Calculated properties

We ran r²SCAN on TbAu₆Zn₆ in Immm, no. 71 and found that its bulk elastic modulus is 113 GPa.

When Cs2PdAg2 in R-3m is calculated with r2SCAN+rVV10 (remark: the magnetic order is undecided), the net magnetic moment μ is 0.1 Bohr magnetons per atom.

When BeIn2GeN4 in Pmn21 is calculated with r2SCAN+rVV10, the shear modulus μ is 83 GPa and the Young modulus is 213 GPa.

When Ti₂CuSb₃(110) surface in P-4m2, no. 115 is calculated with r²SCAN, the E_vac − E_F is 4.7 eV.

When the (10-11) surface of Na3MoCl6 in P-31c is calculated with r2SCAN+U+rVV10, the E_surf is 0.3 J/m².

We ran r²SCAN on Ru₅Si₃(201) surface in Pbam, no. 55 and found that its E_vac − E_F is 4.9 eV.

When ScTeSe₄(31-1) surface in C2/m, no. 12 is calculated with r2SCAN+rVV10, the E_vac − E_F is 5.6 eV.

When MgZn7Sn8As16 in I-4 is calculated with HSEsol, the net magnetic moment μ is 0.0 Bohr magnetons per atom.

We ran r2SCAN+rVV10 on Sn₃Ge in P-4m2, no. 115 and found that its net magnetic moment μ is 0.0 Bohr magnetons per atom.

We ran r2SCAN+rVV10 on In₂₃Se₂₈ in Cm, no. 8 and found that its equilibrium crystal shape (ECS) elongation is 1.04, its Wulff shape flatness is 1.29, its percentage area of the main crystallographic form in the equilibrium habit is 26 %, its mean surface energy of the equilibrium morphology is 0.41 J/m², its formation energy of a 5 nm nanoparticle is -0.554 eV/atom and its Wadell sphericity of the Wulff polyhedron is 0.90.

When the (001) surface of V4Ga2N in I41/amd is calculated with r²SCAN, the E_surf is 1.7 J/m².

When Mg₃ZnSe₄(211) surface in P-43m, no. 215 is calculated with r2SCAN+rVV10, the E_surf is 0.8 J/m².